Calculated properties

amorphous SiO$_{2}$ with 4.1 Si-CH$_{3}$ groups/nm², Cl atom (bonded to Al; one of 3 alike) of intact adsorbed AlCl3, surface coverage 0.69 nm⁻² | r²SCAN ΔSCF on r²SCAN+rVV10 geometries (remark: not checked against measurements; one small patch, and a learned potential made the glass) | ΔBE(Cl 2p3/2) vs. Cl bonded to Al in AlCl$_{3}$(g): -2.60 eV | Cl 2p3/2 initial-state shift vs. Al-bound Cl in AlCl$_{3}$(g): -1.84 eV | final-state contribution to the Cl 2p3/2 core-level shift relative to Cl bonded to Al in gas-phase AlCl$_{3}$: -0.76 eV